{"compound": "amorphous WO3 with 4.1 × 10¹⁴ OH/cm² (model of W native oxide)", "system": "reaction C2H3O2* + H* → AcOH at a full inhibitor layer of acetic acid (bound by AcOH + OH* → C2H3O2* + H2O; 3.4 per nm²), 1.46 nm² cell", "method": "transition-state theory on HSE06-D3(BJ)//r2SCAN+rVV10", "remark": "r2SCAN+rVV10 missed its lab check on layers' densities and losses; one patch of a glass that a learned potential made", "Arrhenius activation energy for product desorption into the gas phase at 250 °C [eV]": 0.55, "log10 k in s⁻¹ for the product desorption step at 250 °C": 12.9}
{"compound": "H/GaP(001)-(2×2)", "system": "reaction As2(g) → As2* (adsorption of a growth species), one H on each dimer, 1.18 nm² cell", "method": "RPBE//r2SCAN+rVV10", "remark": "not checked against measurements", "adsorption energy (negative if bound) [eV]": 0.17}
{"compound": "gas-phase dissociation 1,3-C4H6 → CH2CHCHCH + H", "system": "parent molecule: 1,3-butadiene", "method": "r2SCAN-D4//ωB97X-D3(BJ)", "remark": "not checked against measurements", "BDE at 0 K [eV]": 4.54}
{"compound": "Mo((CH3)3CN) adsorbed on Si-terminated tetragonal MoSi2(112)", "method": "RPBE//rev-vdW-DF2", "remark": "the same calculation in rev-vdW-DF2 missed its lab check", "reaction energy to form it from solid molybdenum and gaseous CH4, NH3 and H2 [eV]": 3.44}
{"compound": "InGaZnO4 (R3m) with Si on 6.25% of the In sites (7.7×10²⁰ cm⁻³)", "system": "crystal with Ga and Zn in separate layers, periodic array of neutral dopants, at the undoped r2SCAN lattice, no spin-orbit coupling", "method": "TASK on r2SCAN geometries", "remark": "not checked against measurements", "Fermi level position above the CBM [eV]": 0.914}
{"compound": "dried amorphous SiO2 surface with strained, exposed Si and a free OH density of 1.4 nm⁻²", "system": "C atom (in C5H7O2; bonded to 3 H and C; C-C 1.49 Å) of reacted acetylacetone (enol) (split into C5H7O2 (on Si) and H (on O)), coverage 0.69 per nm²", "method": "r2SCAN ΔSCF on r2SCAN+rVV10 geometries", "remark": "its lab check passed, but had no case like this; one small patch, and a learned potential made the glass; the surface is metastable, as it has a lower form; other products may be lower", "C 1s XPS peak position on a binding-energy scale zeroed at the adsorbate-free surface's vacuum level and calibrated with one measured line [eV]": 291.09}
{"compound": "Si(001)-(2×1), bare except at the reaction site", "system": "reaction H* + H* → H2(g) (recombinative desorption) at neighbouring atoms of two dimers in one row (Si-H and Si-H), 2.36 nm² cell", "method": "rev-vdW-DF2//r2SCAN+rVV10", "remark": "not checked against measurements; a bare dimer is flat rather than buckled in some state; includes a rearrangement after desorption; the reference surface relaxed to a lower form", "energy required to desorb the gaseous product [eV]": -0.44}
{"compound": "CaZn2", "space_group": "P63/mmc", "system": "r2SCAN structure", "method": "LAK + Boltzmann transport with a constant mean free path", "remark": "the same calculation in r2SCAN missed its lab check", "normal Hall coefficient at 295 K (low field along a, negative for n-type conduction) [×10⁻¹⁰ m³/C]": 2.53, "295 K low-field ordinary Hall coefficient (B along c, electrons negative, holes positive) [×10⁻¹⁰ m³/C]": 1.07, "low-field ordinary Hall constant at 295 K, averaged over field directions (positive if hole-like) [×10⁻¹⁰ m³/C]": 2.04}
{"compound": "NbNiB", "space_group": "Cmcm", "system": "r2SCAN structure, axes c < a < b", "method": "r²SCAN", "product of bulk resistivity and electron mean free path for current along a, with constant mean free path [×10⁻¹⁶ Ω m²]": 11.8, "product of bulk resistivity and electron mean free path for current along b, with constant mean free path [×10⁻¹⁶ Ω m²]": 30.6, "c-axis ρ₀λ figure of merit in the constant-mean-free-path approximation [×10⁻¹⁶ Ω m²]": 14.4, "ρλ product (constant mean free path, from the direction-averaged conductivity) [×10⁻¹⁶ Ω m²]": 16.0}
{"compound": "F on O's site in amorphous InGaZnO4 of low density (5.53 g/cm³)", "system": "at an O site originally bonded to Ga at 1.85 Å, Zn at 1.87 Å, Zn at 1.97 Å", "method": "HISS", "remark": "a learned potential made the glass; not checked against measurements; one site in one model", "reaction energy for filling the oxygen vacancy with ½F2 (charge state 0 → +1, Fermi level at the CBM, negative if favorable) [eV]": -4.94, "reaction energy for filling the oxygen vacancy with ½F2 (charge state +2 → +1, Fermi level at the CBM, negative if favorable) [eV]": -5.16}
{"compound": "HNEt2 adsorbed on bare Ge(100), with buckled dimers (p(2×2))", "system": "coverage 0.78 per nm², intact", "method": "r2SCAN+rVV10", "total Bader charge summed over the adsorbate atoms, net of nuclear charge [e]": 0.12, "shift in the local vacuum level above the surface upon adsorption [eV]": -0.97}
{"compound": "extra Na atom in organosilicate glass (SiCOH) with one methyl group to three Si", "system": "charge +1, Fermi level at mid-gap, mean over cells' lowest sites", "method": "PBEsol on r2SCAN geometries", "remark": "not checked against measurements; the glass is a bond-switching model", "formation energy in the Na-rich limit (bulk Na reference) [eV]": -1.29, "dissolution energy with respect to a free Na atom [eV]": -2.45}
{"compound": "CH2OH* fragmentation step giving CH2* + OH* on a θ-CuAl2(001) slab terminated by Al", "method": "harmonic transition-state theory on optB88-vdW//rev-vdW-DF2", "remark": "the same calculation in rev-vdW-DF2 missed its lab check on barriers", "200 °C forward rate constant, log10(k/s⁻¹)": 9.2, "300 °C forward rate constant, log10(k/s⁻¹)": 10.0, "400 °C forward rate constant, log10(k/s⁻¹)": 10.5, "log10 of the backward rate constant in site⁻¹ s⁻¹ at 300 °C and unit coverages": -8.5}
{"compound": "wurtzite Al0.83Sc0.17N doped with 12.5% In on the cation sites", "system": "stress-free, one quasi-random Al34Sc8In6N48 cell, lowest unconstrained path found for polarization reversal in 48 formula units", "method": "r²SCAN", "remark": "not checked against measurements", "energy barrier for polarization reversal [meV per formula unit]": 72.6}
{"compound": "the gas-phase reaction Si(nPr)4 → SiH(nPr)3 + propene", "method": "ωB97M-V//PBE0-D3(BJ)", "remark": "not checked against measurements", "enthalpy change of the reaction at 298 K [kJ/mol]": 119.6, "ΔG (298 K, 1 bar) [kJ/mol]": 64, "ΔG (500 K, 1 bar) [kJ/mol]": 24, "ΔG (700 K, 1 bar) [kJ/mol]": -16}
{"compound": "H_O (one H on an O site) in amorphous In-Ga-Zn oxide with In:Ga:Zn = 1:3:6", "system": "charge -1, with H bonded to Zn at 1.62 Å, Ga at 1.88 Å, and 2.55 Å from the nearest O", "method": "r²SCAN", "remark": "a learned potential made the glass; this method's wavenumbers just missed their lab check", "highest harmonic vibrational frequency of H [cm^-1]": 1679, "net Bader charge of H [e]": -0.47}
{"compound": "gaseous HfCl3(NMe2)⁻", "system": "doublet, anion of: trichloro(dimethylamido)hafnium", "method": "ωB97X-D3(BJ)", "vibrational zero-point energy [eV]": 2.285}
{"compound": "vapor-phase abstraction reaction of Ga(CH3)3 with hydrogen atoms producing Ga(CH2)(CH3)2 and H2", "method": "ωB97X-D3(BJ)", "ΔS_rxn at 298 K and 1 bar [J/(mol K)]": 23.1, "change in zero-point energy on reaction [kJ/mol]": -6.6}
{"compound": "Co solute atom at the [001] symmetric tilt Σ5 (310) grain boundary in face-centred cubic Cu", "system": "substituting on the most compressed Cu site, one solute atom per 0.81 nm²", "method": "r²SCAN", "remark": "this method missed its lab check", "ΔE_seg (bulk Cu substitutional reference, negative = exothermic segregation) [eV]": 0.15}
{"compound": "InAs", "space_group": "F-43m", "system": "vacancy on the As sublattice at the (111) intrinsic SF, charge +1, relative to its site in the bulk on the polar fault's lower-energy side", "method": "r2SCAN (VASP)", "remark": "not checked against measurements; uncertain by about 0.005 eV from the potential step across the fault", "site energy at 0.4 Å from the fault center toward the anion face (hexagonal stacking) [eV]": -0.020, "site energy ΔE in a hexagonal (h) stacking environment, 3.1 Å from the centre of the planar defect towards the cation-terminated face [eV]": -0.023, "relative energy of the site in a cubic-stacked layer 4.0 Å from the fault centre towards the anion-terminated face [eV]": 0.021, "relative energy of the site in a cubic-stacked layer 11.1 Å from the fault centre towards the anion-terminated face [eV]": 0.029}
{"compound": "RhCl(CO)2(ads) → RhCl(CO)(ads) + CO(ads) on B-covered Rh(111), initial B coverage 23.8 atoms nm⁻²", "system": "1.01 nm² cell", "method": "harmonic transition-state theory on rev-vdW-DF2", "remark": "this method missed its lab check on clean surfaces' barriers; the surface itself rearranges; an adsorbed state may be short-lived; it may split as it lands; the layer has a lower arrangement that the search missed; the barrier may be too high, as the path starts above the reactants' lowest state; the layer rearranges into a lower form than its reference; may be too fast, as any rise to the separated fragments isn't counted", "200 °C forward rate constant, log10(k/s⁻¹)": 3.9, "300 °C forward rate constant, log10(k/s⁻¹)": 5.4, "400 °C forward rate constant, log10(k/s⁻¹)": 6.5}
{"compound": "adsorbed Ag 6-mer on O-modified Ru(0001) (2×2 adlayer, θ = 1/4, hcp threefold sites)", "system": "lowest flat-lying form", "method": "r2SCAN+rVV10", "remark": "the slab's magnetism may be an artefact", "shortest Ag-Ag distance in the cluster [Å]": 2.70, "minimum distance to surface Ru atoms [Å]": 2.75, "q_B(cluster) [e]": 0.41, "total Hirshfeld spin moment of the cluster [μB]": 0.0, "adhesion energy relative to the free cluster frozen in its supported geometry (positive = bound) [eV]": 8.86}
{"compound": "H_O (one H on an O site) in amorphous In-Sn-Zn oxide with In:Sn:Zn = 3:1:2", "method": "r²SCAN", "remark": "a learned potential made the glass; not checked against measurements; leaves out levels buried in the valence band; some of its traps are shallow in r2SCAN, and may ionise in a larger cell", "std. dev. over sites of the occupied defect KS level, charge -1 [eV]": 0.21}
{"compound": "Al-terminated θ-CuAl2(110) under a thin melt-quenched TaN layer", "system": "layer of 44 atoms per nm², mean of 2 samples, cut with its top layer 1.35 Å above the next (Al) layer, termination variant 1, 163 Å² surface cell", "method": "PBEsol + Boltzmann transport", "remark": "the same calculation in r2SCAN missed its lab check on pure metals; a learned potential made the layer", "complement of the specularity parameter, 1 - p (0 for specular scattering)": 0.820, "direction-averaged (ρ − ρ_bulk)·d per surface of a thick film [μΩ cm nm]": 10.24, "excess resistivity × film thickness per surface, thick-film limit, for current flow along [001] [μΩ cm nm]": 9.56, "excess resistivity × film thickness per surface, thick-film limit, for current flow along [1-10] [μΩ cm nm]": 10.91}